crystal & symmetry & case & method & calculated minimum vertical band gap [eV] \\
\hline
Au2ZnSiS4 & Pmn21 & -1.2% biaxial strain in the (001) plane & hybrid DFT (HSE06) & 2.599 \\
Rb2TeO4 & I-42m & - & r2SCAN+D3(BJ)-ATM & 3.744 \\